r2SCAN predicts that half-Heusler MgCuSb (F-43m) has a Cu 3d partial density of states at the Fermi level per eV per Cu atom of 0.045, a Sb 5s partial density of states at the Fermi level per eV per Sb atom of 0.017 and a Sb 5p partial density of states at the Fermi level per eV per Sb atom of 0.13.
r2SCAN predicts that Y4NiAl (F-43m) has an Y 4d partial density of states at the Fermi level per eV per Y atom of 1.05, a Ni 3d partial density of states at the Fermi level per eV per Ni atom of 0.39 and an Al 3p partial density of states at the Fermi level per eV per Al atom of 0.43.
r2SCAN gives Mg3Cu7Si4 (C2/m) a Cu 3d partial density of states at the Fermi level per eV per Cu atom of 0.092 and a Si 3p partial density of states at the Fermi level per eV per Si atom of 0.44.
r2SCAN predicts that Ru3Rh (P63/mmc) has a Ru 4d partial density of states at the Fermi level per eV per Ru atom of 0.90 and a Rh 4d partial density of states at the Fermi level per eV per Rh atom of 0.55.
r2SCAN gives Y2AgAu (Fm-3m) an Y 4d partial density of states at the Fermi level per eV per Y atom of 0.71, an Ag 4d partial density of states at the Fermi level per eV per Ag atom of 0.052 and an Au 5d partial density of states at the Fermi level per eV per Au atom of 0.081.
r2SCAN predicts that Ca2SnSbN (P4/mmm) has a Ca 3d partial density of states at the Fermi level per eV per Ca atom of 0.095, a Sn 5s partial density of states at the Fermi level per eV per Sn atom of 0.065, a Sn 5p partial density of states at the Fermi level per eV per Sn atom of 0.41, a Sb 5s partial density of states at the Fermi level per eV per Sb atom of 0.050, a Sb 5p partial density of states at the Fermi level per eV per Sb atom of 0.081 and a N 2p partial density of states at the Fermi level per eV per N atom of 0.21.
r2SCAN predicts that ScCu9Ga2 (R-3m) has a Sc 3d partial density of states at the Fermi level per eV per Sc atom of 1.23, a Cu 3d partial density of states at the Fermi level per eV per Cu atom of 0.14, a Ga 4s partial density of states at the Fermi level per eV per Ga atom of 0.081 and a Ga 4p partial density of states at the Fermi level per eV per Ga atom of 0.52.
r2SCAN predicts that Hf3CuAu2Zn3 (P-62m) has a Hf 5d partial density of states at the Fermi level per eV per Hf atom of 0.52, a Cu 3d partial density of states at the Fermi level per eV per Cu atom of 0.045, an Au 5d partial density of states at the Fermi level per eV per Au atom of 0.068 and a Zn 3d partial density of states at the Fermi level per eV per Zn atom of 0.007.
r2SCAN predicts that MnFeAlB2 (Amm2) has a Mn 3d partial density of states at the Fermi level per eV per Mn atom of 0.46, a Fe 3d partial density of states at the Fermi level per eV per Fe atom of 0.44, an Al 3p partial density of states at the Fermi level per eV per Al atom of 0.086 and a B 2p partial density of states at the Fermi level per eV per B atom of 0.078.
r2SCAN gives La2MnAgAs2O2 (P-4m2) an O 2p partial density of states at the Fermi level per eV per O atom of 0.034.
r2SCAN gives RhPt6Cu (P4/mmm) a Rh 4d partial density of states at the Fermi level per eV per Rh atom of 1.29, a Pt 5d partial density of states at the Fermi level per eV per Pt atom of 0.97 and a Cu 3d partial density of states at the Fermi level per eV per Cu atom of 0.18.
r2SCAN predicts that YMgAgZn (F-43m) has an Y 4d partial density of states at the Fermi level per eV per Y atom of 1.06, an Ag 4d partial density of states at the Fermi level per eV per Ag atom of 0.052 and a Zn 3d partial density of states at the Fermi level per eV per Zn atom of 0.009.
r2SCAN predicts that TbGa2 (P6/mmm) has a Tb 5d partial density of states at the Fermi level per eV per Tb atom of 0.70, a Ga 4s partial density of states at the Fermi level per eV per Ga atom of 0.011 and a Ga 4p partial density of states at the Fermi level per eV per Ga atom of 0.16.
r2SCAN gives FePt9Sn2 (P4/mmm) a Fe 3d partial density of states at the Fermi level per eV per Fe atom of 0.12, a Pt 5d partial density of states at the Fermi level per eV per Pt atom of 0.53, a Sn 5s partial density of states at the Fermi level per eV per Sn atom of 0.015 and a Sn 5p partial density of states at the Fermi level per eV per Sn atom of 0.059.
r2SCAN predicts that Ti2CuSn (P4/mmm) has a Ti 3d partial density of states at the Fermi level per eV per Ti atom of 0.44, a Cu 3d partial density of states at the Fermi level per eV per Cu atom of 0.073, a Sn 5s partial density of states at the Fermi level per eV per Sn atom of 0.004 and a Sn 5p partial density of states at the Fermi level per eV per Sn atom of 0.079.
r2SCAN gives Mg3PtAl3Si2 (P-62m) a Pt 5d partial density of states at the Fermi level per eV per Pt atom of 0.044, an Al 3p partial density of states at the Fermi level per eV per Al atom of 0.19 and a Si 3p partial density of states at the Fermi level per eV per Si atom of 0.36.
r2SCAN+rVV10 predicts that PdAgSb6 (C2/m) has a Pd 4d partial density of states at the Fermi level per eV per Pd atom of 0.33, an Ag 4d partial density of states at the Fermi level per eV per Ag atom of 0.16, a Sb 5s partial density of states at the Fermi level per eV per Sb atom of 0.066 and a Sb 5p partial density of states at the Fermi level per eV per Sb atom of 0.41.
r2SCAN predicts that BaPt2Sb2 (P4/nmm) has a Ba 5d partial density of states at the Fermi level per eV per Ba atom of 0.49, a Pt 5d partial density of states at the Fermi level per eV per Pt atom of 0.42, a Sb 5s partial density of states at the Fermi level per eV per Sb atom of 0.075 and a Sb 5p partial density of states at the Fermi level per eV per Sb atom of 0.52.
r2SCAN gives Gd2ThP3 (Immm) a Gd 5d partial density of states at the Fermi level per eV per Gd atom of 0.36, a Gd 4f partial density of states at the Fermi level per eV per Gd atom of 0.039, a Th 6d partial density of states at the Fermi level per eV per Th atom of 0.40, a Th 5f partial density of states at the Fermi level per eV per Th atom of 0.17 and a P 3p partial density of states at the Fermi level per eV per P atom of 0.072.
r2SCAN predicts that Ta2NbCr (P4/mmm) has a Ta 5d partial density of states at the Fermi level per eV per Ta atom of 0.80, a Nb 4d partial density of states at the Fermi level per eV per Nb atom of 1.03 and a Cr 3d partial density of states at the Fermi level per eV per Cr atom of 1.17.
r2SCAN gives LaRu2SiP (I4mm) a La 5d partial density of states at the Fermi level per eV per La atom of 0.69, a La 4f partial density of states at the Fermi level per eV per La atom of 0.082, a Ru 4d partial density of states at the Fermi level per eV per Ru atom of 0.42, a Si 3p partial density of states at the Fermi level per eV per Si atom of 0.20 and a P 3p partial density of states at the Fermi level per eV per P atom of 0.18.
r2SCAN+rVV10 gives Mg6RhBi2 (Immm) a Rh 4d partial density of states at the Fermi level per eV per Rh atom of 0.13, a Bi 6s partial density of states at the Fermi level per eV per Bi atom of 0.021 and a Bi 6p partial density of states at the Fermi level per eV per Bi atom of 0.32.
r2SCAN gives LaRhCuGa2 (P4/nmm) a La 5d partial density of states at the Fermi level per eV per La atom of 0.73, a La 4f partial density of states at the Fermi level per eV per La atom of 0.093, a Rh 4d partial density of states at the Fermi level per eV per Rh atom of 0.25, a Cu 3d partial density of states at the Fermi level per eV per Cu atom of 0.13, a Ga 4s partial density of states at the Fermi level per eV per Ga atom of 0.054 and a Ga 4p partial density of states at the Fermi level per eV per Ga atom of 0.49.
r2SCAN predicts that La3CoSn2 (Pnma) has a La 5d partial density of states at the Fermi level per eV per La atom of 0.57, a La 4f partial density of states at the Fermi level per eV per La atom of 0.055, a Co 3d partial density of states at the Fermi level per eV per Co atom of 0.56, a Sn 5s partial density of states at the Fermi level per eV per Sn atom of 0.007 and a Sn 5p partial density of states at the Fermi level per eV per Sn atom of 0.20.